First-principles data

HSE predicts that yttrium borate (YBO$_3$) (space group Cmcm, #63) has a HSE06 lattice thermal conductivity along the most conductive direction at room temperature of 9.23 W/(m K).
HSE gives PbSc$_2$Te$_4$ (space group P2/m, #10) a HSE06 lattice thermal conductivity along the most conductive direction at room temperature of 1.62 W/(m K).
HSE gives CaSc$_2$Te$_4$ (space group P2/m, #10) a HSE06 lattice thermal conductivity along the most conductive direction at room temperature of 4.83 W/(m K).
HSE predicts that ZnHfN$_2$ (space group P3m1, #156) has a HSE06 lattice thermal conductivity along the most conductive direction at room temperature of 10.59 W/(m K).
HSE predicts that double perovskite Ca$_2$ScNbO$_6$ has a HSE06 lattice thermal conductivity along the most conductive direction at room temperature of 5.06 W/(m K).
HSE predicts that lutetium oxysulfide (Lu$_2$O$_2$S) (space group P$\bar{3}$m1, #164) has a HSE06 lattice thermal conductivity along the most conductive direction at room temperature of 15.67 W/(m K).
HSE predicts that GaSiO$_3$ (space group P$\bar{3}$1m, #162) has a HSE06 lattice thermal conductivity along the most conductive direction at room temperature of 50.75 W/(m K).
HSE gives Y6WO12 (space group R-3) a HSE06 lattice thermal conductivity along the most conductive direction at room temperature of 4.85 W/(m K).
HSE predicts that double perovskite Ca$_2$ScTaO$_6$ has a HSE06 lattice thermal conductivity along the most conductive direction at room temperature of 5.12 W/(m K).
HSE predicts that Ag2MgSiTe4 (space group I-42m) has a HSE06 lattice thermal conductivity along the most conductive direction at room temperature of 1.52 W/(m K).
HSE predicts that Ca$_4$SbAsO (space group I4mm, #107) has a HSE06 lattice thermal conductivity along the most conductive direction at room temperature of 3.95 W/(m K).
HSE predicts that monoclinic aluminum niobate has a HSE06 lattice thermal conductivity along the most conductive direction at room temperature of 21.73 W/(m K).
HSE predicts that MgAs2O6 (space group P-31m) has a HSE06 lattice thermal conductivity along the most conductive direction at room temperature of 24.49 W/(m K).
HSE gives Sc2TiO5 (space group Pnma) a HSE06 lattice thermal conductivity along the most conductive direction at room temperature of 7.29 W/(m K).
HSE gives Mg2Sn3O8 (space group P63mc) a HSE06 lattice thermal conductivity along the most conductive direction at room temperature of 13.70 W/(m K).
HSE predicts that alpha-SrSiO3 (space group C2/c) has a HSE06 lattice thermal conductivity along the most conductive direction at room temperature of 2.89 W/(m K).